formula; space group; functional; result
CoNiP (cobalt nickel phosphide); P4/nmm, No. 129; r²SCAN; "Co–P nearest-neighbor distance 2.09 Å; Ni–P nearest-neighbor distance 2.24 Å"
Na2TlIrCl8 (sodium thallium iridium chloride); P2/m, No. 10; r²SCAN+rVV10; "mean Bader charge on sodium atoms 0.88 e; mean Bader charge on thallium atoms 1.33 e; mean Bader charge on iridium atoms 1.13 e; mean Bader charge on chlorine atoms -0.53 e"
ordered Sc3.5Ga1.5N; Cmmm, No. 65; r²SCAN; "⟨V_Bader⟩(Sc) 11.8 Å³; ⟨V_Bader⟩(Ga) 32.0 Å³; ⟨V_Bader⟩(N) 13.9 Å³"
ScPd2Sb (scandium palladium antimonide); Fm-3m, No. 225; r²SCAN; "interband ε2 at 0.5 eV 18; interband ε2 at 0.75 eV 17; interband ε2 at 1 eV 16; interband ε2 at 1.25 eV 20; interband ε2 at 1.5 eV 24; interband ε2 at 2 eV 19"